CoNiSi4 (P4/mmm), neutral Si vacancy, 24-atom cell; LDA; mean density of states in a window of roughly ±0.4 eV centred on EF 0.327 states/eV per atom